Computed values

Compound  Space group  Functional  Result
Sc3AgGa5  P-62m, no. 189  r2SCAN meta-GGA  Drude plasma frequency 3.1 eV; vF,rms 0.34 ×10⁶ m/s; ħω_ln 14 meV; Allen–Dynes root-mean-square phonon frequency ω2 18 meV; product λ⟨ω²⟩ of electron-phonon coupling strength and mean-square phonon energy 260 meV²; phonon energy ħω where cumulative λ(ω) reaches λ/2 14 meV
YRu4P12  Im-3, no. 204  r2SCAN meta-GGA  Drude plasma frequency 1.6 eV; vF,rms 0.22 ×10⁶ m/s; ħω_ln 24 meV; Allen–Dynes root-mean-square phonon frequency ω2 30 meV; product λ⟨ω²⟩ of electron-phonon coupling strength and mean-square phonon energy 580 meV²; phonon energy ħω where cumulative λ(ω) reaches λ/2 23 meV
Hf2NbTe2  I4/mmm, no. 139  r2SCAN meta-GGA  Drude plasma frequency 3.5 eV; vF,rms 0.52 ×10⁶ m/s; Fermi-level density of states g(EF) summed over spin 0.45 per eV per atom; total e–ph coupling constant 0.38; electron-phonon coupling parameter for transport 0.41; phonon energy at 50% of the integrated transport EPC strength λtr 16 meV
PrNi2B2C  I4/mmm, no. 139  r2SCAN meta-GGA  Drude plasma frequency 4.7 eV; vF,rms 0.52 ×10⁶ m/s; Fermi-level density of states g(EF) summed over spin 0.36 per eV per atom; total e–ph coupling constant 0.35; electron-phonon coupling parameter for transport 0.38; phonon energy at 50% of the integrated transport EPC strength λtr 21 meV
BaMg2InGa  I4mm, no. 107  r2SCAN meta-GGA  Drude plasma frequency 4.6 eV; vF,rms 0.74 ×10⁶ m/s; ħω_ln 12 meV; Allen–Dynes root-mean-square phonon frequency ω2 15 meV; product λ⟨ω²⟩ of electron-phonon coupling strength and mean-square phonon energy 77 meV²; phonon energy ħω where cumulative λ(ω) reaches λ/2 11 meV
Ti4C3O  R-3m  r2SCAN meta-GGA  Drude plasma frequency 3.8 eV; vF,rms 0.39 ×10⁶ m/s; Fermi-level density of states g(EF) summed over spin 0.36 per eV per atom; total e–ph coupling constant 0.61; electron-phonon coupling parameter for transport 0.64; phonon energy at 50% of the integrated transport EPC strength λtr 34 meV
ZrTa3C4  Pm-3m, no. 221  PBEsol + spin-orbit coupling  Drude plasma frequency 7.1 eV; vF,rms 0.85 ×10⁶ m/s; ħω_ln 25 meV; Allen–Dynes root-mean-square phonon frequency ω2 42 meV; product λ⟨ω²⟩ of electron-phonon coupling strength and mean-square phonon energy 1200 meV²; phonon energy ħω where cumulative λ(ω) reaches λ/2 18 meV
BaZnIn2Sn  I4mm, no. 107  PBEsol + spin-orbit coupling  Drude plasma frequency in the a direction 3.7 eV; c-axis plasma frequency 2.4 eV
LaPt4Ge12  Im-3  r2SCAN meta-GGA  Drude plasma frequency 3.6 eV; vF,rms 0.37 ×10⁶ m/s; ħω_ln 12 meV; Allen–Dynes root-mean-square phonon frequency ω2 16 meV; product λ⟨ω²⟩ of electron-phonon coupling strength and mean-square phonon energy 330 meV²; phonon energy ħω where cumulative λ(ω) reaches λ/2 13 meV
Sc2MgRh4In  P4/mmm, no. 123  r2SCAN meta-GGA  Drude plasma frequency 4.3 eV; vF,rms 0.60 ×10⁶ m/s; Fermi-level density of states g(EF) summed over spin 0.32 per eV per atom; total e–ph coupling constant 0.12; electron-phonon coupling parameter for transport 0.13; phonon energy at 50% of the integrated transport EPC strength λtr 17 meV
Li2CdSn  Fm-3m, no. 225  r2SCAN meta-GGA  Drude plasma frequency 6.5 eV; vF,rms 1.04 ×10⁶ m/s; ħω_ln 6.0 meV; Allen–Dynes root-mean-square phonon frequency ω2 14 meV; product λ⟨ω²⟩ of electron-phonon coupling strength and mean-square phonon energy 180 meV²; phonon energy ħω where cumulative λ(ω) reaches λ/2 5.7 meV
Ba4PdZn3  Pmm2, no. 25  r2SCAN meta-GGA  Drude plasma frequency 2.6 eV; vF,rms 0.32 ×10⁶ m/s; Fermi-level density of states g(EF) summed over spin 0.88 per eV per atom; total e–ph coupling constant 0.72; electron-phonon coupling parameter for transport 0.74; phonon energy at 50% of the integrated transport EPC strength λtr 5.8 meV
half-Heusler MnIrSb  -  DFT (PBEsol)  Drude plasma energy ħω_p in the majority-spin channel 3.6 eV; density of states at the Fermi energy in the majority spin channel 0.38 per eV per atom; electron-phonon coupling strength in the majority-spin channel 0.54; transport EPC parameter in the majority spin channel 0.58; spin-resolved plasma frequency (minority channel) 0.20 eV; minority-spin density of states at the Fermi level 0.032 per eV per atom
ZrPd2  I4/mmm, no. 139  r2SCAN meta-GGA  Drude plasma frequency in the a direction 4.9 eV; c-axis plasma frequency 3.5 eV
Ca2Pt3Zn  R-3m, no. 166  PBEsol + spin-orbit coupling  Drude plasma frequency in the a direction 3.1 eV; c-axis plasma frequency 4.1 eV
YNiGe  Pnma  r2SCAN meta-GGA  Drude plasma frequency in the a direction 3.2 eV; ħω_p,b 4.3 eV; c-axis plasma frequency 3.3 eV
TaGe2  P6222  PBEsol + spin-orbit coupling  Drude plasma frequency in the a direction 3.7 eV; c-axis plasma frequency 3.7 eV
NbRh3Ga2  P4/mmm, no. 123  r2SCAN meta-GGA  Drude plasma frequency 5.3 eV; vF,rms 0.69 ×10⁶ m/s; Fermi-level density of states g(EF) summed over spin 0.32 per eV per atom; total e–ph coupling constant 0.35; electron-phonon coupling parameter for transport 0.36; phonon energy at 50% of the integrated transport EPC strength λtr 15 meV
Hf2Nb2Zn  I4/mmm  PBEsol + spin-orbit coupling  Drude plasma frequency 5.1 eV; vF,rms 0.40 ×10⁶ m/s; ħω_ln 14 meV; Allen–Dynes root-mean-square phonon frequency ω2 16 meV; product λ⟨ω²⟩ of electron-phonon coupling strength and mean-square phonon energy 220 meV²; phonon energy ħω where cumulative λ(ω) reaches λ/2 16 meV
MoPt  Pmma  PBEsol + spin-orbit coupling  Drude plasma frequency 4.9 eV; vF,rms 0.39 ×10⁶ m/s; Fermi-level density of states g(EF) summed over spin 0.90 per eV per atom; total e–ph coupling constant 0.49; electron-phonon coupling parameter for transport 0.53; phonon energy at 50% of the integrated transport EPC strength λtr 21 meV
VIr3  Pm-3m, no. 221  r2SCAN meta-GGA  Drude plasma frequency 5.6 eV; vF,rms 0.63 ×10⁶ m/s; ħω_ln 19 meV; Allen–Dynes root-mean-square phonon frequency ω2 20 meV; product λ⟨ω²⟩ of electron-phonon coupling strength and mean-square phonon energy 120 meV²; phonon energy ħω where cumulative λ(ω) reaches λ/2 20 meV
BaSr2Al2Sn2  Immm, no. 71  PBEsol + spin-orbit coupling  Drude plasma frequency 2.2 eV; vF,rms 0.45 ×10⁶ m/s; ħω_ln 13 meV; Allen–Dynes root-mean-square phonon frequency ω2 16 meV; product λ⟨ω²⟩ of electron-phonon coupling strength and mean-square phonon energy 67 meV²; phonon energy ħω where cumulative λ(ω) reaches λ/2 13 meV
Ti3CSe  Cmcm, no. 63  r2SCAN meta-GGA  Drude plasma frequency 2.5 eV; vF,rms 0.28 ×10⁶ m/s; Fermi-level density of states g(EF) summed over spin 0.40 per eV per atom; total e–ph coupling constant 0.36; electron-phonon coupling parameter for transport 0.36; phonon energy at 50% of the integrated transport EPC strength λtr 28 meV
C15 lanthanum dialuminide  -  r2SCAN meta-GGA  Drude plasma frequency 3.8 eV; vF,rms 0.45 ×10⁶ m/s; ħω_ln 16 meV; Allen–Dynes root-mean-square phonon frequency ω2 20 meV; product λ⟨ω²⟩ of electron-phonon coupling strength and mean-square phonon energy 240 meV²; phonon energy ħω where cumulative λ(ω) reaches λ/2 13 meV